r²SCAN molecular dynamics predicts that one impact of a neutral 35 eV Ar atom on GaN(0001) at an Cl coverage of 3/4 relative to the outermost Ga atoms (incident along the normal, aimed at a point 0.1 Å from the middle of the widest gap between the top atoms, on a line that passes 0.89 Å from Ga 0.1 Å below the top and 0.96 Å from N 0.7 Å below the top, slab at 0 K) (remark: one trajectory, not a mean) has a greatest recoil energy of any of the slab's Cl atoms of 1.34 eV.